First-principles data

* monoclinic Ga2O3, Ga self-interstitial (Ga_i), charge +2, spin 1/2, about Cs symmetry, nucleus: O with 3 Ga at 1.84 to 1.94 Å, 4.53 Å from the atom with the most spin, mean of 2 alike: r2SCAN on HSE06 geometries (remark: this charge is never the stable one) quadrupolar coupling constant χ of oxygen-17 5.16 MHz, Voronoi spin population of the atom 0.003 electrons
* oxidation of the Si–H bond in the silicon cluster model SiH2(SiH3)–H by peracetic acid in water, stepwise oxidation mechanism, 3 additional explicit waters, etchant concentration 1 mol/L: ωB97M-V/C-PCM//B3LYP-D4 (remark: this method missed its lab check) Gibbs free energy barrier at 25 °C (largest rise from the reactants or any preceding minimum) 153.9 kJ mol⁻¹, log10 k (Eyring, per bond, k in s⁻¹, 25 °C, 1 M etchant) -14.2
* amorphous In-Ga-Zn oxide (In:Ga:Zn = 1:2:1), O atom (bonded to 1 In, 1 Ga and 1 Zn; 2.99 Å from the defect) at interstitial H (charge +1; as a hydroxyl; nearest metals Ga at 2.4 Å, Ga at 2.4 Å, Ga at 2.7 Å, Ga at 2.8 Å and Ga at 3.2 Å): DFT-r2SCAN (remark: not checked against measurements; a learned potential made the glass; includes a lasting rearrangement of the glass; without the cell's charged background, about 0.2 eV higher per unit of positive charge; with the core hole its sign may differ) O 1s XPS binding energy shift (initial-state approximation) referenced to the mean of all O sites in the defect-free film 0.05 eV, defect-induced initial-state shift in the O 1s binding energy of the same atom 0.02 eV
* hydroxylated rutile SnO2(110), with 4.7 terminal OH and 4.7 bridging OH per nm², after replacing 9.3 OH per nm² by F, 1.29 nm² cell: rev-vdW-DF2//r2SCAN+rVV10 (remark: sensitive to the slab's thickness) vacuum level shift relative to the unmodified surface, referenced to the electrostatic potential deep in the slab 2.48 eV
* Al-terminated (001) surface of θ-CuAl2 with one first-layer Al atom replaced by Ge: rev-vdW-DF2 (remark: this method missed its lab check on pure metals; reference state: not fully relaxed; reference state: run without spin, though it may be magnetic) energy of segregation from the corresponding site 4.7 Å deep to this site (negative if favorable) -0.40 eV
* gaseous AlMe2(GeH3)⁺, doublet, cation of: (germyl)dimethylaluminium: ωB97X-D3(BJ) zero-point vibrational energy 2.549 eV
* a-InGaZnO4 obtained at a quenching rate of 3 K ps⁻¹, O atom (bonded to 1 In, 1 Ga and 1 Zn; to 2 In, 1 Ga and 1 Zn without the defect; 3.89 Å from the defect) at an O vacancy holding one H (charge +1; as H on metal; the missing O was bonded to 2 In, 1 Ga and 1 Zn; nearest metals Ga at 1.6 Å, Zn at 2.0 Å, In at 2.2 Å, In at 2.6 Å and Zn at 3.3 Å): LAK on r2SCAN geometries (remark: such values missed their lab check; a learned potential made the glass) NQCC C_Q for ¹⁷O 4.21 MHz
* reaction Al(MeCp)I* → AlI* + (MeCp)* on Al/Sc-terminated Al3Sc(111): r2SCAN+rVV10//rev-vdW-DF2 (remark: the same calculation in rev-vdW-DF2 missed its lab check; an adsorbate has partly split) barrier height from the adsorbed reactant to the transition state 0.23 eV
* gas-phase dissociation AlCp → Al + Cp: r2SCAN-D4//ωB97X-D3(BJ) (remark: not checked against measurements) bond dissociation energy (BDE) at 0 K 3.90 eV
* substitutional Ta at the Co site 3.0 Å below the Co/Si-terminated CoSi(100) surface: r2SCAN+rVV10 on rescaled rev-vdW-DF2 geometries (remark: the same calculation in rev-vdW-DF2 missed its lab check on pure metals; the slab may have a lower magnetic state; the clean slab may be magnetic) Ta-for-Co substitutional energy E_subst (reference states: pure solid Ta, pure ferromagnetic solid Co) 2.15 eV
* vapor-phase elimination of atomic I from VCl3I to give VCl3: CCSD(T)//ωB97X-D3(BJ) (remark: not checked against measurements; some of this molecule's thresholds have a large triples correction) bond dissociation energy (BDE) at 0 K 1.85 eV
* amorphous 2:1:1 indium-gallium-zinc oxide, O atom (neighbours Ga at 1.92 Å (which has 5 O), In at 2.08 Å (6 O), In at 2.11 Å (6 O)), defect-free, melt-quenched sample 4, broadened by 1 eV, energy scale aligned to the experimental peak of ZnO: LAK with a full core hole on r2SCAN geometries (remark: not checked against measurements; a learned potential made the glass) absolute height of the 1st of 4 peaks in the oxygen K-edge absorption spectrum 0.86 Mb, X-ray absorption cross-section σ at the 2nd of 4 O K-edge peaks 0.77 Mb, absolute height of the 3rd of 4 oxygen K-edge absorption peaks 0.75 Mb, O K-edge NEXAFS peak height (absolute cross section, 4th of 4 peaks) 0.47 Mb